Crystal; Space group; System; Method; Remark; Result
InGa4BP6; P1; neutral Ga vacancy (site 2 of 4), 24-atom cell; DFT-r2SCAN; -; "average outward displacement of the defect's nearest neighbors -0.148 Å; maximum atomic displacement in the host lattice 0.295 Å"
Zr3NbN4; R-3m; Ta substituting for Nb, 1 in 4; r2SCAN+SOC; -; ΔE_sub 0.14 eV
Be12Pd; No. 139; cadmium atom occupying a palladium lattice site, substitution level 1/4; DFT-HSE06; -; ΔE_sub 3.69 eV
LaCe2In2; No. 44; -; PET-OMat-S (machine-learned potential); -; elastic Debye temperature θD 175.9 K
Sr2Sn2Bi; Cmmm; (110) surface, 8.7 Å film; vdW-DF; doubtful: it includes the strain energy of another functional's geometry; surface energy γ 0.52 J/m2
Zn4Cd6SeSTe8; No. 1; -; PET-MAD-S 1.6 (machine-learned potential); -; bulk elastic modulus 44 GPa
Mn2Ge; No. 194; -; DFT-r2SCAN; -; total magnetic moment per atom 1.98 Bohr magnetons per atom
(010)-oriented MgZrNi2 surface; No. 38; 5.0 Å thin film; DFT-PBEsol; -; calculated Eg 0.00 eV
(010)-oriented Ga3Al2P4Sb surface; No. 44; 7.9 Å thin film; DFT-r2SCAN; -; ionization potential 4.93 eV
(001)-oriented TiV surface; No. 129; 6.4 Å thin film; DFT-HSE06; -; calculated Eg 0.00 eV
Ti3Ag; No. 129; -; DFT-HSE06; -; calculated Eg 0.00 eV
BaLaFeO4; I4mm; -; DFT-r2SCAN; -; "D(E) averaged from about 0.2 eV below to about 0.2 eV above EF 0.167 states/eV per atom; spin polarization ratio near the Fermi energy -65.40 %; largest atomic spin magnetic moment 3.812 Bohr magnetons"